{"compound": "reactant complex of the gas-phase oxidative addition Ru(tmm)(CO)2 + N2H4 → Ru(NH2)2(tmm)(CO)2", "system": "singlet; tmm: trimethylenemethane", "method": "ωB97X-D3(BJ)", "bond length d_N–N of the cleaving bond [Å]": 1.43, "N–N Mayer bond order (breaking bond)": 1.07, "r(Ru–N) for the shorter of the bonds formed in the reaction [Å]": 2.19, "Mayer BO of the shorter Ru-N bond created by the reaction": 0.39, "Ru–N bond length (longer bond formed by the reaction) [Å]": 3.06, "ruthenium–nitrogen Mayer bond order for the longer bond formed during the reaction": 0.02}
{"compound": "gaseous N2", "method": "PBE0-D3(BJ)", "N-N distance [Å]": 1.09}
{"compound": "Ru", "space_group": "P6_3/mmc", "system": "N_i–N_i defect pair, 96-site supercell", "method": "DFT (r2SCAN)", "N–N interatomic distance (most energetically favourable geometry identified) [Å]": 4.31}
{"compound": "gas-phase activation of N2H4 by Ru(tmm)(CO)2 leading to the oxidative addition product Ru(NH2)2(tmm)(CO)2", "system": "tmm: trimethylenemethane", "method": "ωB97X-D3(BJ)", "remark": "a species has a lower, rearranged form", "product N-N distance (bond broken in the reaction) [Å]": 2.69, "MBO(N···N) in the product, broken bond": 0.06, "length of the newly formed Ru–N bond in the product [Å]": 1.95, "product Mayer bond order for the newly created Ru–N bond": 0.92, "Hirshfeld atomic charge q(Ru) in the product [e]": 0.40}
{"compound": "Pt(CH3)2 + N2H4 → Pt(CH3)2(NH2)2 (gas phase, oxidative addition)", "method": "ωB97X-D3(BJ)", "product N-N distance (bond broken in the reaction) [Å]": 3.65, "MBO(N···N) in the product, broken bond": 0.12, "length of the newly formed Pt–N bond in the product [Å]": 1.93, "product Mayer bond order for the newly created Pt–N bond": 0.99, "Hirshfeld atomic charge q(Pt) in the product [e]": 0.49}
{"compound": "reactant complex for gas-phase oxidative addition of N2H4 to W(CO)5 to give W(NH2)2(CO)5", "system": "singlet", "method": "ωB97X-D3(BJ)", "bond length d_N–N of the cleaving bond [Å]": 1.43, "N–N Mayer bond order (breaking bond)": 1.06, "r(W–N) for the shorter of the bonds formed in the reaction [Å]": 2.33, "Mayer BO of the shorter W-N bond created by the reaction": 0.40, "W–N bond length (longer bond formed by the reaction) [Å]": 3.20, "tungsten–nitrogen Mayer bond order for the longer bond formed during the reaction": 0.00}
{"compound": "oxidative addition (OA) saddle point of the gas-phase reaction RhCl(CO)2 + N2H4 → Rh(NH2)2Cl(CO)2", "system": "singlet path", "method": "ωB97X-D3(BJ)", "remark": "spin-contaminated", "nitrogen–nitrogen separation in the breaking bond [Å]": 2.05, "N-N Mayer bond order (breaking bond)": 0.55, "Rh-N distance (shorter forming bond) [Å]": 1.98, "Rh-N Mayer bond order (shorter forming bond)": 0.67, "Rh-N distance (longer forming bond) [Å]": 2.21, "Rh-N Mayer bond order (longer forming bond)": 0.56}
{"compound": "transition state of the gas-phase oxidative addition Ir(acac)(CO) + N2H4 → Ir(acac)(NH2)2(CO)", "system": "singlet path; acac: acetylacetonate", "method": "ωB97X-D3(BJ)", "remark": "spin-contaminated", "nitrogen–nitrogen separation in the breaking bond [Å]": 1.93, "N-N Mayer bond order (breaking bond)": 0.56, "Ir-N distance (shorter forming bond) [Å]": 1.99, "Ir-N Mayer bond order (shorter forming bond)": 0.85, "Ir-N distance (longer forming bond) [Å]": 2.41, "Ir-N Mayer bond order (longer forming bond)": 0.40}
{"compound": "gas-phase oxidative addition Ir(acac)(CO) + N2H4 → Ir(acac)(NH2)2(CO)", "system": "acac: acetylacetonate", "method": "ωB97X-D3(BJ)", "product N-N distance (bond broken in the reaction) [Å]": 3.46, "MBO(N···N) in the product, broken bond": 0.07, "Ir-N distance (shorter new bond in the product) [Å]": 1.91, "Ir-N Mayer bond order (shorter new bond in the product)": 1.20, "Ir-N distance (longer new bond in the product) [Å]": 2.01, "Ir-N Mayer bond order (longer new bond in the product)": 0.93}